Simulation summary

F⁻-induced Ge–O bond scission in the GeO2 model cluster GeCl3-OGeH3 in water (plus 3 explicit H2O, etchant conc. 1 M, proceeding associatively on a path other than the lowest found) was studied in LC-ωPBE-D3(BJ)/SMD//B3LYP-D4 (remark: this method missed its lab check), where its Gibbs energy barrier at 25 °C (largest rise from the reactants or any minimum reached first) equals 55.9 kJ/mol.
Within scalar-relativistic LDA, the Li–Cr pair (neutral atoms, isolated) (state: lowest found, energy reference: free atoms) (remark: not checked against measurements) is found to have an interaction energy (0.07 Å apart) of 9104.9 eV, an interaction energy (0.1 Å apart) of 5378.6 eV, an interaction energy (0.125 Å apart) of 3788.0 eV, an interaction energy (0.15 Å apart) of 2805.3 eV, an interaction energy (0.2 Å apart) of 1675.2 eV and an interaction energy (0.25 Å apart) of 1060.8 eV.
Within B2GP-PLYP-D3(BJ)//ωB97X-D3(BJ), the gas-phase dissociative ionization e⁻ + SbHBr → SbH + Br⁺ + 2 e⁻ (remark: not checked against measurements) is found to have a thermochemical threshold energy at 0 K of 14.28 eV.
Within RPBE, the Σ31 (7-32)[11-2] symmetric tilt grain boundary in bcc Nb (remark: not checked against measurements) is found to have a work of separation of 3.41 J/m².
Within HSE06 on r2SCAN+rVV10 geometries, an isolated slab with 4 metal-atom layers built from bulk P42/nmc HfO2 in the (110) orientation (indices based on a 3.6 × 3.6 × 5.2 Å unit cell, bare surfaces, symmetry preserved) (remark: not checked against measurements) is found to have an energy of the crystal that it was cut from relative to the bulk monoclinic (P21/c) phase of 154.7 meV per cation.
Within ωB97X-D3(BJ), gaseous Zn(CH2tBu)Cl (name: chloro(neopentyl)zinc) is found to have a Hirshfeld charge on the Zn atom of 0.48 e, a Hirshfeld charge on the neopentyl ligand of -0.15 e and a Hirshfeld charge on the Cl atom of -0.33 e.
Within RPBE, interstitial O at the coincidence interface of tetragonal MoSi2(110) with Ru(0001) (1.24 nm² of interface per solute atom, supercell with 7:19 surface cells, rotation angle 4.2°, in-plane strains in Ru of 1.6% and 1.3%) (remark: the same calculation in r2SCAN missed its lab check; an idealized interface, with no sites tried inside the Ru; the conductor would break within itself first) is found to have a Rice-Wang change in the work of separation per solute atom (negative if embrittling) (solute on the Ru fracture surface) of -2.88 eV.
scission of surface-bound Ir(CH2CHCH2)(CO)3 into surface-bound Ir(CO)3 and CH2CHCH2 on Ir(111) was studied in harmonic transition-state theory on optB88-vdW//rev-vdW-DF2 (remark: the same calculation in rev-vdW-DF2 missed its lab check on barriers; a bond is so stretched that an adsorbate may be little more than its pieces; a ligand is bound by another atom than usual; it probably has a faster way to split), where its log10 of the forward rate constant in s⁻¹ (200 °C) equals 5.8, its log10 of the forward rate constant in s⁻¹ (300 °C) equals 6.9 and its log10 of the forward rate constant in s⁻¹ (400 °C) equals 7.6.
the reaction MoF6* + H* → MoF5* + HF* on Mo(321) was studied in harmonic transition-state theory on RPBE//rev-vdW-DF2 (remark: only an estimate, as no saddle converged; a reactant or product has no intact minimum), where its log10 of the backward rate constant in s⁻¹ (300 °C, per site at unit coverages) equals 2.4.
The band of the C-H stretch of CH3 bonded to N (the higher in wavenumber of 2 such; 2 modes per cell) at the reacting site after the step N-H* + SiMe3(NMe2) → N-SiMe2(NMe2)* + CH4 on (0001) face of beta-Si3N4 carrying 6.0 NH2 sites and 6.0 NH sites per nm² (cell area 1.5 nm²) was studied in r2SCAN+rVV10 (remark: such values missed their lab check in r2SCAN+rVV10; the product may have lower forms), where its harmonic wavenumber (intensity-weighted mean) equals 2990 cm-1, its anharmonic wavenumber (Morse estimate) equals 2863 cm-1 and its harmonic wavenumber with D in place of H equals 2207 cm-1.
Ru on B's site in cubic BAs [F-43m] was studied in r2SCAN with HSE06 band edges (remark: less sure for a partly filled d or f shell), where its transition level above valence band (+1/0) equals 1.00 eV, its transition level below conduction band (+1/0) equals 0.83 eV, its transition level above valence band (0/-1) equals 1.56 eV and its transition level below conduction band (0/-1) equals 0.27 eV.
Within r2SCAN, a Zn atom (bonded to 4 O; 2.39 Å from the defect) at interstitial H (charge +1; as a hydroxyl; nearest metals Zn at 2.4 Å, Zn at 2.6 Å, Zn at 2.6 Å, Zn at 3.0 Å and Ga at 3.0 Å) in amorphous oxide of Ga and Zn in the atomic ratio 1:5 (remark: such values missed their lab check; a learned potential made the glass) is found to have a quadrupole coupling C_Q of ⁶⁷Zn of -12.0 MHz and a field-gradient asymmetry η of 0.23.